Within r2SCAN meta-GGA, Ba2Pt3Ge5 [Ibam, orthorhombic] is found to have a PDOS(EF) of barium 5d orbitals per eV per atom of Ba of 0.33, a PDOS(EF) of platinum 5d orbitals per eV per atom of Pt of 0.26, a PDOS(EF) of germanium 4s orbitals per eV per atom of Ge of 0.049 and a PDOS(EF) of germanium 4p orbitals per eV per atom of Ge of 0.32.
LiNd4Ge4 [Pnma, orthorhombic] was studied in r2SCAN meta-GGA, where its PDOS(EF) of neodymium 5d orbitals per eV per atom of Nd equals 0.72, its PDOS(EF) of germanium 4s orbitals per eV per atom of Ge equals 0.006 and its PDOS(EF) of germanium 4p orbitals per eV per atom of Ge equals 0.14.